DFT results

WAl12 [Im-3], crystal structure from r2SCAN; HSE06 + Boltzmann transport with a constant mean free path (remark: the same calculation in r2SCAN missed its lab check); ordinary weak-field Hall coefficient at 295 K (negative if electron-like) -6.88 ×10⁻¹⁰ m³/C
Y3Rh3Ga8 [Immm], r2SCAN structure, axes a < b < c; r2SCAN + spin-orbit coupling + Boltzmann transport with a constant mean free path (remark: the same calculation in r2SCAN missed its lab check; the mean Hall coefficient's sign depends on the scattering that is assumed); ordinary weak-field Hall coefficient at 295 K (negative if electron-like) (field along a) -2.90 ×10⁻¹⁰ m³/C; ordinary weak-field Hall coefficient at 295 K (negative if electron-like) (field along b) 2.38 ×10⁻¹⁰ m³/C; ordinary weak-field Hall coefficient at 295 K (negative if electron-like) (field along c) 2.74 ×10⁻¹⁰ m³/C; ordinary weak-field Hall coefficient at 295 K (negative if electron-like) (averaged over directions) 0.741 ×10⁻¹⁰ m³/C
Ta5Ge3B [P63/mcm], crystal structure from r2SCAN; HSE06 + Boltzmann transport with a constant relaxation time (remark: the same calculation in r2SCAN missed its lab check on Hall coefficients for a constant mean free path; a component's sign depends on the scattering that is assumed); ordinary weak-field Hall coefficient at 295 K (negative if electron-like) (field along a) -6.22 ×10⁻¹⁰ m³/C; ordinary weak-field Hall coefficient at 295 K (negative if electron-like) (field along c) -3.07 ×10⁻¹⁰ m³/C; ordinary weak-field Hall coefficient at 295 K (negative if electron-like) (averaged over directions) -5.17 ×10⁻¹⁰ m³/C
YAl [Pm-3m], r2SCAN structure; LAK + Boltzmann transport with a constant relaxation time (remark: the same calculation in r2SCAN missed its lab check on Hall coefficients for a constant mean free path); ordinary weak-field Hall coefficient at 295 K (negative if electron-like) -6.11 ×10⁻¹⁰ m³/C
Nb3Te [Pm-3n], r2SCAN structure; r2SCAN + Boltzmann transport with a constant mean free path (remark: this method missed its lab check); ordinary weak-field Hall coefficient at 295 K (negative if electron-like) -2.92 ×10⁻¹⁰ m³/C
LuNiAl4 [Cmcm], r2SCAN structure, axes a < c < b; LAK + Boltzmann transport with a constant mean free path (remark: the same calculation in r2SCAN missed its lab check; so anisotropic that a polycrystal's value can lie far from the mean); ordinary weak-field Hall coefficient at 295 K (negative if electron-like) (field along a) 1.56 ×10⁻¹⁰ m³/C; ordinary weak-field Hall coefficient at 295 K (negative if electron-like) (field along b) 1.62 ×10⁻¹⁰ m³/C; ordinary weak-field Hall coefficient at 295 K (negative if electron-like) (field along c) 1.51 ×10⁻¹⁰ m³/C; ordinary weak-field Hall coefficient at 295 K (negative if electron-like) (averaged over directions) 1.56 ×10⁻¹⁰ m³/C
BaAu [Pnma], structure optimized with r2SCAN, axes chosen so that a > c > b; PBEsol + Boltzmann transport with a constant relaxation time (remark: the same calculation in r2SCAN missed its lab check on Hall coefficients for a constant mean free path; the mean Hall coefficient's sign depends on the scattering that is assumed); ordinary weak-field Hall coefficient at 295 K (negative if electron-like) (field along a) 3.02 ×10⁻¹⁰ m³/C; ordinary weak-field Hall coefficient at 295 K (negative if electron-like) (field along b) -3.14 ×10⁻¹⁰ m³/C; ordinary weak-field Hall coefficient at 295 K (negative if electron-like) (field along c) 10.8 ×10⁻¹⁰ m³/C; ordinary weak-field Hall coefficient at 295 K (negative if electron-like) (averaged over directions) 3.56 ×10⁻¹⁰ m³/C
L12 LuPd3; PBEsol + Boltzmann transport with electron-phonon scattering (remark: the same calculation in r2SCAN missed its lab check on Hall coefficients for a constant mean free path); ordinary weak-field Hall coefficient at 295 K (negative if electron-like) 0.708 ×10⁻¹⁰ m³/C; phonon-limited Hall mobility at 295 K 6.9 cm²/(V s)
LaRh3B2 [P6/mmm], crystal structure from r2SCAN; r2SCAN + Boltzmann transport with a constant relaxation time (remark: this method missed its lab check on Hall coefficients for a constant mean free path; so anisotropic that a polycrystal's value can lie far from the mean); ordinary weak-field Hall coefficient at 295 K (negative if electron-like) (field along a) 2.29 ×10⁻¹⁰ m³/C; ordinary weak-field Hall coefficient at 295 K (negative if electron-like) (field along c) 8.79 ×10⁻¹⁰ m³/C; ordinary weak-field Hall coefficient at 295 K (negative if electron-like) (averaged over directions) 4.45 ×10⁻¹⁰ m³/C
LaZn2 [Imma], r2SCAN structure, axes a < c < b; LAK + Boltzmann transport with a constant relaxation time (remark: the same calculation in r2SCAN missed its lab check on Hall coefficients for a constant mean free path); ordinary weak-field Hall coefficient at 295 K (negative if electron-like) (field along a) 0.207 ×10⁻¹⁰ m³/C; ordinary weak-field Hall coefficient at 295 K (negative if electron-like) (field along b) -0.636 ×10⁻¹⁰ m³/C; ordinary weak-field Hall coefficient at 295 K (negative if electron-like) (field along c) 3.90 ×10⁻¹⁰ m³/C; ordinary weak-field Hall coefficient at 295 K (negative if electron-like) (averaged over directions) 1.16 ×10⁻¹⁰ m³/C
Ca6Cu2Sn7 [C2/m], structure optimized with r2SCAN, axes chosen so that a > c > b; PBEsol + Boltzmann transport with a constant mean free path (remark: the same calculation in r2SCAN missed its lab check; so anisotropic that a polycrystal's value can lie far from the mean); ordinary weak-field Hall coefficient at 295 K (negative if electron-like) (averaged over directions) 10.3 ×10⁻¹⁰ m³/C
Hf3Te2 [I4/mmm], crystal structure from r2SCAN; r2SCAN + Boltzmann transport with a constant mean free path (remark: this method missed its lab check; without dispersion, so weakly bound layers or chains may lie too far apart; the bands' parts of the mean Hall coefficient nearly cancel, so unequal scattering could change even its sign; so anisotropic that a polycrystal's value can lie far from the mean); ordinary weak-field Hall coefficient at 295 K (negative if electron-like) (field along a) 4.23 ×10⁻¹⁰ m³/C; ordinary weak-field Hall coefficient at 295 K (negative if electron-like) (field along c) -4.28 ×10⁻¹⁰ m³/C; ordinary weak-field Hall coefficient at 295 K (negative if electron-like) (averaged over directions) 1.40 ×10⁻¹⁰ m³/C